Simulation summary

Crystal & Space group & Case & Theory & Result \\
\hline
trigonal Mg₃Nb₆O₁₁ & P3̄m1, No. 164 & boron at the oxygen position (B_{O}) (next to 1 Mg and 3 Nb), 1 in 22 & r2SCAN & lattice parameter a 6.066 Å; c 7.515 Å; average distance from the dopant site to its 4 nearest neighbors 2.161 Å; volume change per atom 1.199 % \\
triclinic La₂Si₂O₇ & P1, No. 1 & nitrogen at the oxygen position (N_{O}) (site 11 of 14), 1 in 28 & r2SCAN & lattice parameter a 6.791 Å; unit-cell parameter b 6.960 Å; c 7.023 Å; mean shortest interatomic distance from the doping site 1.692 Å; volume change per atom 0.717 % \\